formula; symmetry; case; functional; result
Mg2CdZn2Se5; Imm2, No. 44; -; r2SCAN+rVV10; "pressure shift rate of the highest-frequency vibrational mode 7.4 cm-1/GPa; Grüneisen parameter of the highest-frequency mode 1.36; minimum mode Grüneisen parameter γ_min (ω ≥ 50 cm-1) -1.9; bulk modulus of elasticity 57 GPa"
Ba2Ag2TeSF2; P4mm, No. 99; electrons; HSE06+SOC; "peak thermoelectric power factor per relaxation time at 300 K 2.3 ×10¹⁰ W/(m K² s); peak thermoelectric power factor per relaxation time at 600 K 6.2 ×10¹⁰ W/(m K² s); peak thermoelectric power factor per relaxation time at 900 K 10 ×10¹⁰ W/(m K² s)"